Simulation summary

Y6Al2CN [No. 225]
functional: r²SCAN
elastic stiffness constant C11: 190 GPa
elastic stiffness constant C12: 38.2 GPa
elastic stiffness constant C44: 68.6 GPa

La4GeSeS2 [No. 10]
functional: r2SCAN+rVV10
elastic stiffness constant C46: 23.9 GPa

La2Au3Ga [Pmm2]
functional: r²SCAN
elastic stiffness constant C44: 25.3 GPa
elastic stiffness constant C55: 19.8 GPa
elastic stiffness constant C66: 24.8 GPa

Ba8GaSn2 [No. 12]
functional: r²SCAN
elastic stiffness constant C11: 27.7 GPa
elastic stiffness constant C12: 11.9 GPa
elastic stiffness constant C13: 9.0 GPa
elastic stiffness constant C22: 34.1 GPa
elastic stiffness constant C23: 11.3 GPa
elastic stiffness constant C33: 23.8 GPa

La2PtCu [No. 38]
functional: r²SCAN
elastic stiffness constant C44: 10.7 GPa
elastic stiffness constant C55: 20.6 GPa
elastic stiffness constant C66: 13.5 GPa

ordered Hf0.875Zr0.125O2 [No. 2]
functional: r²SCAN
elastic stiffness constant C11: 367 GPa
elastic stiffness constant C12: 171 GPa
elastic stiffness constant C13: 139 GPa
elastic stiffness constant C22: 388 GPa
elastic stiffness constant C23: 157 GPa
elastic stiffness constant C33: 246 GPa

Pd6GaSb2 [P-62m]
functional: r²SCAN
elastic stiffness constant C11: 219 GPa
elastic stiffness constant C12: 125 GPa
elastic stiffness constant C13: 135 GPa
elastic stiffness constant C33: 139 GPa
elastic stiffness constant C44: 57.3 GPa

La2PtCu3 [No. 69]
functional: r²SCAN
elastic stiffness constant C44: 6.7 GPa
elastic stiffness constant C55: 17.9 GPa
elastic stiffness constant C66: 17.4 GPa

ScHfRuCu [No. 99]
functional: r²SCAN
elastic stiffness constant C11: 251 GPa
elastic stiffness constant C12: 95.2 GPa
elastic stiffness constant C13: 90.3 GPa
elastic stiffness constant C33: 194 GPa
elastic stiffness constant C44: 59.4 GPa
elastic stiffness constant C66: 64.2 GPa

LaCu4 [No. 119]
functional: r²SCAN
elastic stiffness constant C11: 133 GPa
elastic stiffness constant C12: 79.2 GPa
elastic stiffness constant C13: 69.2 GPa
elastic stiffness constant C33: 147 GPa
elastic stiffness constant C44: 27.4 GPa
elastic stiffness constant C66: 33.2 GPa

InNF [No. 12]
functional: r2SCAN+rVV10
remark: elastically unstable
elastic stiffness constant C46: 0.6 GPa

Sr3Ca2Rh2 [No. 12]
functional: r²SCAN
elastic stiffness constant C11: 36.8 GPa
elastic stiffness constant C12: 21.9 GPa
elastic stiffness constant C13: 13.4 GPa
elastic stiffness constant C22: 55.9 GPa
elastic stiffness constant C23: 17.9 GPa
elastic stiffness constant C33: 46.6 GPa

Sr4FeSbO8 [Cmmm]
functional: r2SCAN+U
elastic stiffness constant C44: 58.6 GPa
elastic stiffness constant C55: 80.3 GPa
elastic stiffness constant C66: 67.7 GPa

La4CoBi2 [No. 139]
functional: r2SCAN+rVV10
elastic stiffness constant C11: 96.0 GPa
elastic stiffness constant C12: 35.2 GPa
elastic stiffness constant C13: 36.1 GPa
elastic stiffness constant C33: 96.1 GPa
elastic stiffness constant C44: 22.9 GPa
elastic stiffness constant C66: 37.6 GPa

VIr4Ga3 [No. 139]
functional: r²SCAN
elastic stiffness constant C11: 355 GPa
elastic stiffness constant C12: 222 GPa
elastic stiffness constant C13: 196 GPa
elastic stiffness constant C33: 345 GPa
elastic stiffness constant C44: 82.2 GPa
elastic stiffness constant C66: 174 GPa

CaWF6 [No. 148]
functional: r2SCAN+U
remark: elastically unstable
elastic stiffness constant C11: -6.9 GPa
elastic stiffness constant C12: 14.3 GPa
elastic stiffness constant C13: 9.9 GPa
elastic stiffness constant C33: 40.1 GPa
elastic stiffness constant C44: 12.3 GPa
elastic stiffness constant C14: -5.8 GPa

Na2AuAs [No. 63]
functional: r²SCAN
elastic stiffness constant C44: 30.9 GPa
elastic stiffness constant C55: 8.1 GPa
elastic stiffness constant C66: 13.8 GPa

Zr4VZn3 [No. 123]
functional: r²SCAN
elastic stiffness constant C11: 148 GPa
elastic stiffness constant C12: 97.7 GPa
elastic stiffness constant C13: 91.3 GPa
elastic stiffness constant C33: 150 GPa
elastic stiffness constant C44: 73.6 GPa
elastic stiffness constant C66: 68.0 GPa

K2Ca4Si8O21 [No. 2]
functional: r²SCAN
elastic stiffness constant C24: -5.0 GPa
elastic stiffness constant C25: 6.3 GPa
elastic stiffness constant C26: 2.7 GPa
elastic stiffness constant C34: 6.9 GPa
elastic stiffness constant C35: -8.5 GPa
elastic stiffness constant C36: -4.6 GPa

C10H14Cl2CoN2O2 [No. 2]
functional: r2SCAN+rVV10
elastic stiffness constant C45: 0.4 GPa
elastic stiffness constant C46: -1.1 GPa
elastic stiffness constant C56: 1.0 GPa

Sr3SbAs [No. 14]
functional: r2SCAN+rVV10
elastic stiffness constant C46: 2.5 GPa

HfZrAs2 [P-3m1]
functional: r²SCAN
elastic stiffness constant C11: 189 GPa
elastic stiffness constant C12: 90.6 GPa
elastic stiffness constant C13: 99.2 GPa
elastic stiffness constant C33: 220 GPa
elastic stiffness constant C44: 118 GPa
elastic stiffness constant C14: 0.0 GPa

Y4Ni13C4 [No. 65]
functional: r²SCAN
elastic stiffness constant C11: 283 GPa
elastic stiffness constant C12: 141 GPa
elastic stiffness constant C13: 101 GPa
elastic stiffness constant C22: 265 GPa
elastic stiffness constant C23: 110 GPa
elastic stiffness constant C33: 283 GPa

TiMnGa [P63/mmc]
functional: r²SCAN
elastic stiffness constant C11: 238 GPa
elastic stiffness constant C12: 71.6 GPa
elastic stiffness constant C13: 35.5 GPa
elastic stiffness constant C33: 199 GPa
elastic stiffness constant C44: 48.8 GPa

C3H9Li2NO7S [No. 2]
functional: r2SCAN+rVV10
elastic stiffness constant C11: 55.6 GPa
elastic stiffness constant C12: 16.5 GPa
elastic stiffness constant C13: 25.4 GPa
elastic stiffness constant C22: 43.5 GPa
elastic stiffness constant C23: 17.8 GPa
elastic stiffness constant C33: 41.1 GPa

Pt3AuSb8 [No. 148]
functional: r²SCAN
elastic stiffness constant C15: -1.1 GPa

C14H11ErN2O11 [No. 2]
functional: r2SCAN+rVV10
elastic stiffness constant C44: 9.0 GPa
elastic stiffness constant C55: 12.7 GPa
elastic stiffness constant C66: 18.6 GPa
elastic stiffness constant C14: -5.3 GPa
elastic stiffness constant C15: 0.4 GPa
elastic stiffness constant C16: -8.7 GPa

Zr4AgIn5 [P4/mmm]
functional: r²SCAN
elastic stiffness constant C11: 160 GPa
elastic stiffness constant C12: 50.5 GPa
elastic stiffness constant C13: 80.9 GPa
elastic stiffness constant C33: 128 GPa
elastic stiffness constant C44: 68.8 GPa
elastic stiffness constant C66: 32.0 GPa

HoIr2Si2 [No. 139]
functional: r²SCAN
elastic stiffness constant C11: 339 GPa
elastic stiffness constant C12: 151 GPa
elastic stiffness constant C13: 109 GPa
elastic stiffness constant C33: 327 GPa
elastic stiffness constant C44: 108 GPa
elastic stiffness constant C66: 157 GPa

K2Na2Nd4Nb2O13 [No. 15]
functional: r²SCAN
elastic stiffness constant C46: 2.6 GPa

C4H5ON2Br [No. 2]
functional: r2SCAN+rVV10
elastic stiffness constant C24: -0.5 GPa
elastic stiffness constant C25: 0.8 GPa
elastic stiffness constant C26: -4.9 GPa
elastic stiffness constant C34: -1.1 GPa
elastic stiffness constant C35: -1.3 GPa
elastic stiffness constant C36: 0.3 GPa

Ba2CaCuGa2F14 [No. 15]
functional: r²SCAN
elastic stiffness constant C44: 30.5 GPa
elastic stiffness constant C55: 26.0 GPa
elastic stiffness constant C66: 33.1 GPa
elastic stiffness constant C15: -3.9 GPa
elastic stiffness constant C25: -3.2 GPa
elastic stiffness constant C35: 1.5 GPa